Computed values

| Formula | System | Theory | Remark | ¹⁷O quadrupole coupling constant (C_Q) [MHz] | Quadrupole asymmetry parameter η |
|---|---|---|---|---|---|
| am-InGaZnO4 | O atom (bonded to 1 In, 1 Ga and 2 Zn; to 2 In and 1 Zn without the defect; 3.45 Å from the defect) at interstitial H (charge -1; as a hydroxyl; nearest metals Zn at 2.1 Å, Ga at 2.4 Å, In at 2.5 Å, Zn at 2.6 Å and Zn at 2.7 Å) | r2SCAN | such values missed their lab check; a learned potential made the glass; metals trap two of the electrons, and in HSE06 such forms are almost never as stable as charge +1; includes a lasting rearrangement of the glass | -1.24 | 0.37 |